DFT results

Task: estimate the optB86b-vdW on r²SCAN geometries result for silver impurity atoms dissolved in dinickel silicide in Pnma (rich limits from the elemental reference phases or the onset of spontaneous vacancy formation, neglecting secondary compound phases) (remark: the same calculation in r2SCAN missed its lab check).
Answer: equilibrium activation energy of diffusion by Ni vacancies, from its most stable site (Ni-rich) 3.38 eV and equilibrium activation energy of diffusion by Ni vacancies, from its most stable site (Si-rich) 1.36 eV